Computed values

When a trigonal Ni₂Al₃(0001) slab (P-3m1, no. 164) (outer planes as cut: Al/Ni/Al/Ni at depths of 0.0/1.0/1.7/2.4 Å, axes: 4.0 × 4.0 × 4.9 Å) is calculated with r2SCAN+rVV10//rev-vdW-DF2 (remark: not checked against measurements), the surface energy γ is 2.05 J/m^2.
When a cubic TiN(332) slab (Fm-3m, no. 225) (unreconstructed stepped surface with N-terminated (111) terraces, edge termination ranked second in stability by PBEsol at midpoint chemical potentials, minimum coordination number 2 (on N), N-enriched by 0.33 atoms per period vs. bulk and terraces) is calculated with DFT (PBEsol) (remark: not checked against measurements; may include a rearrangement that the flat terrace's cell can't make), the surface energy γ (chemical potentials midway between the pure elements' limits) is 4.65 J/m^2.
When a slab model of the orthorhombic Pca21 ZrO₂ (010) surface (free-standing, 6 cation layers) (bulk P along [001], NH-substituted surfaces (2 O replaced per 27 Å² on each)) is calculated with one-shot HSE06 on r2SCAN+rVV10 orbitals and geometries (remark: not checked against measurements), the surface energy γ (mean of both faces, relative to the crystal and free NH3 and H2O at 0 K) is 2.75 J/m^2, the energy with respect to the bulk monoclinic (P21/c) phase and isolated NH₃ and H₂O molecules at 0 K is 829.5 meV per cation, the ΔE_bulk of the parent phase relative to the m-phase (P21/c) is 62.4 meV per cation and the E_sub per O replaced by NH (referenced to the clean slab, NH₃ consumed, H₂O formed, negative if favored) is 0.839 eV.
We ran r2SCAN+rVV10 on a free-standing (110) film of 6 cation layers cut from tetragonal (P42/nmc) Hf0.5Zr0.5O2 (indexed on a 3.6 × 3.6 × 5.2 Å cell, Hf and Zr in alternate planes, with 3 H2O taken up on each face per 26 Å² cell) (remark: this method missed its lab check) and found that its surface energy γ (mean of both faces, relative to the crystal and free H2O at 0 K) is -0.63 J/m^2 and its reaction energy per H₂O taken up by the bare film (negative if exothermic) is -1.539 eV.
We ran r2SCAN+rVV10 on a β-Ga₂O₃(010) slab in vacuum (10 cation layers, bulk space group C2/m) (indices for (a, b, c) = (12.2, 3.0, 5.8) Å, 10 H₂O(ads) per 69 Å² on each side) (remark: this method missed its lab check) and found that its surface energy γ (mean of both faces, relative to the crystal and free H2O at 0 K) is -1.07 J/m^2 and its reaction energy per H₂O taken up by the bare film (negative if exothermic) is -1.228 eV.
When a nonpolar o-phase (Pbcn) HfO₂ (100) film with 6 layers of metal ions and vacuum on both sides (pristine surface, indexed using lattice parameters 4.9, 5.7 and 5.2 Å) is calculated with HSE06 on r2SCAN+rVV10 geometries (remark: not checked against measurements), the surface energy γ (mean of both faces) is 1.94 J/m^2, the ΔE_tot w.r.t. the bulk P21/c phase is 665.2 meV per cation, the ΔE_bulk of the parent phase relative to the m-phase (P21/c) is 65.5 meV per cation and the magnitude of the vacuum potential step across the slab is 0.00 eV.
We ran DFT (PBEsol) on a NiSi₂(221) slab (fluorite structure, unreconstructed, terrace ending in a whole Si-Ni-Si layer, vicinal to (111), third lowest-energy edge termination in PBEsol at midway chemical potentials, whose least coordinated atom is Si with 4 neighbours, with 1 more Si atom per period than the crystal and its terraces would have) (remark: not checked against measurements) and found that its surface energy γ (chemical potentials midway between the pure elements' limits) is 1.54 J/m^2.
When the (210) surface of RhAl (Pm-3m) (outer planes as cut: Rh/Al/Rh/Al at depths of 0.0/0.7/1.3/2.0 Å) is calculated with RPBE//rev-vdW-DF2 (remark: not checked against measurements), the surface energy γ (at mid-range chemical potentials) is 2.08 J/m^2.
When a suspended 6-cation-layer-thick TiO₂ membrane cut parallel to the (001) plane of anatase (I41/amd) (ε_xx = ε_yy = +2%, clean slab) is calculated with one-shot HSE06 on r2SCAN+rVV10 orbitals and geometries (remark: not checked against measurements), the surface energy γ (mean of both faces, relative to the equally strained crystal) is 1.11 J/m^2.
We ran PBEsol on r2SCAN+rVV10 geometries on an unsupported (111) thin film of fluorite-structured CeO₂ (Fm-3m) with 5 cation layers (clean surface) (remark: not checked against measurements) and found that its surface energy γ (mean of both faces) is 0.83 J/m^2, its energy relative to the bulk cubic (fluorite, Fm-3m) phase is 263.2 meV per cation and its magnitude of the vacuum potential step across the slab is 0.00 eV.
We ran RPBE on rescaled PBEsol geometries on a cubic NiAl(110) slab (Pm-3m, no. 221) (unreconstructed surface) (remark: not checked against measurements) and found that its surface energy γ is 1.44 J/m^2.
When the (6 -1 1) facet of cubic RuAl (Pm-3m, no. 221) (unreconstructed, vicinal to Al-ended (100), third lowest-energy edge termination in PBEsol at midway chemical potentials, whose least coordinated atom is Al with 7 neighbours, with 1 fewer Al atom per period than the crystal and its terraces would have) is calculated with r2SCAN+rVV10 on rescaled PBEsol geometries (remark: not checked against measurements; run without spin, though a magnetic state lies lower), the surface energy γ (chemical potentials midway between the pure elements' limits) is 2.18 J/m^2.